Simulation summary

Task: estimate the optB88-vdW//rev-vdW-DF2 result for the decomposition of surface-bound CH3C(CH)OH to surface-bound CH3C(C)OH and hydrogen adatom on Ir(100) (remark: the same calculation in rev-vdW-DF2 missed its lab check).
Answer: E_a from the adsorbed reactant 0.70 eV

Task: estimate the optB88-vdW//rev-vdW-DF2 result for the reaction CH3CH2I* → CH3CHI* + H* on Mo(110) precovered with 1.8 CH2CHCHCH2 per nm² (1.12 nm² cell) (remark: the same calculation in rev-vdW-DF2 missed its lab check on clean surfaces' barriers; the layer has a lower arrangement that the search missed; only an estimate, as no saddle converged; a reactant or product has no intact minimum; further bonds break past the saddle).
Answer: E_a from the adsorbed reactant 0.20 eV

Task: estimate the rev-vdW-DF2 result for NH3* → NH2* + H*, Ru(10-15), 1.2 chd nm⁻² precoverage (1.69 nm² cell, chd: 1,3-cyclohexadiene) (remark: this method missed its lab check on clean surfaces' barriers).
Answer: E_a from the adsorbed reactant 0.91 eV and reverse reaction barrier with respect to separately adsorbed products 1.57 eV

Q: What does rev-vdW-DF2 give for dissociation of adsorbed H2O2 into 2 adsorbed OH on Rh(111) at an O precoverage of 11.9 nm⁻² (1.01 nm² cell) (remark: this method missed its lab check on clean surfaces' barriers)?
A: The E_a from the adsorbed reactant is 0.43 eV and the reverse reaction barrier with respect to separately adsorbed products is 1.61 eV.